DFT results

compound & space group & case & functional & formation energy from the elements [eV/atom] \\
\hline
monoclinic Ca₅CAs₂ & P2₁/c & - & r2SCAN & -0.87 \\
triclinic Ba₃Zn₂O₅ & P-1 & - & r2SCAN & -2.35 \\
monoclinic Ca₂Cu₅N₃ & P2₁/m & - & r2SCAN & -0.33 \\
cubic RbNa₃TiS₄ & P-43m & - & HSEsol & -1.37 \\
monoclinic CmPS₃ & P2₁/c & - & r2SCAN+rVV10 & -1.22 \\
trigonal Ca₂LuS₃ & P-3m1 & - & r2SCAN & -2.33 \\
monoclinic Lu₂RuO₆ & P2/c & - & r2SCAN & -2.57 \\
rhombohedral MgSc₂TiS₆ & R-3 & - & r2SCAN & -1.85 \\
orthorhombic CaYCuO₃ & Pbcm & - & r2SCAN & -2.79 \\
trigonal Hf₃Mn₄Ni₉ & P-3m1 & - & r2SCAN & -0.28 \\
orthorhombic BaZn₂O₃ & Immm & ISPIN = 1 & r2SCAN & -2.03 \\
triclinic Ca₂TiSe₄ & P1 & - & r2SCAN & -1.84 \\
rhombohedral Ga₂SnVO₆ & R3 & - & r2SCAN+U & -2.05 \\
Fe2MoO6 & P-421m & - & r2SCAN+U & -1.75 \\
triclinic Fe₂O(SO₄)₂·8H₂O & P-1 & - & r2SCAN+U+rVV10 & -1.25 \\
cubic ScFe₁₀Co₅Be₃₂ & F-43m & - & r2SCAN & -0.22 \\
triclinic YHfGe₂N₅ & P-1 & - & r2SCAN & -1.01 \\
La2NiSnS6 & P21/c & - & r2SCAN+rVV10 & -1.49 \\
orthorhombic LaYSnSe₅ & Pbam & ISPIN = 1 & r2SCAN+rVV10 & -1.59 \\
rhombohedral CoGa₂VTe₆ & R-3m & - & r2SCAN+rVV10 & -0.33 \\
monoclinic AgMg₂(PO₄)₂ & P2₁/c & - & r2SCAN & -2.37 \\
Y2CoVN4 & C2 & - & r2SCAN & -1.14 \\
orthorhombic Ta₂MoO₇ & Pnna & - & r2SCAN+U+rVV10 & -2.80 \\
orthorhombic InB & Immm & - & r2SCAN & 0.34 \\
Sr3SnOSe4 & Cmc21 & - & r2SCAN & -1.92 \\
CoPtGa2O6 & I41/acd & - & r2SCAN+U & -1.48 \\
monoclinic Y₂ZnGeO₆ & Cc & - & r2SCAN & -2.85 \\
monoclinic Ca₂Pd₂O₅ & P2₁/c & - & r2SCAN & -1.81 \\
monoclinic LaZnO₂ & P2₁/m & - & r2SCAN & -2.64 \\
trigonal Na₈ZnMn₂O₃F₈ & P3m1 & - & r2SCAN+U & -2.64 \\
trigonal HfFe₄As₄ & P-3m1 & - & r2SCAN+rVV10 & -0.27 \\
triclinic Ag₄WTe₄ & P1 & - & r2SCAN+rVV10 & 0.09 \\